r²SCAN predicts that magnesium beryllium chloride (MgBe2Cl6) (C222) has a ΔHf of -1.76 eV atom⁻¹.